Calculated properties

At the r2SCAN+rVV10 level, the reaction H(g) + Cl* → HCl(g) (abstraction by a radical) at a surface Si atom on Si(001)-(2×1)-Cl surface with the in-plane lattice strained +3.0% from its unstrained value (2.51 nm² cell) (remark: this method missed its lab check on barriers) shows an activation barrier (from the adsorbed state) of 0.25 eV, a transition-state energy (relative to the separated reactants) of 0.18 eV, a reverse barrier (from the adsorbed products) of 0.77 eV and an overall barrier (largest rise from any state to a later one, desorption included) of 0.25 eV.
At the optB88-vdW//r2SCAN+rVV10 level, the reaction O-H* + Ru(EtCp)2 → O-Ru(EtCp)* + EtCpH (Ru(EtCp)2 = bis(ethylcyclopentadienyl)ruthenium) on methylated a-SiO₂ representing SiOCH, with surface densities of 2.8 nm⁻² for Si-CH₃ and 1.4 nm⁻² for OH (1.45 nm² cell) (remark: r2SCAN+rVV10 missed its lab check on barriers; a higher saddle may lie on the way; one patch of a glass that a learned potential made; the slab may have a lower form) shows an activation barrier (from the adsorbed state) of 1.91 eV and a transition-state energy (relative to the separated reactants) of 0.81 eV.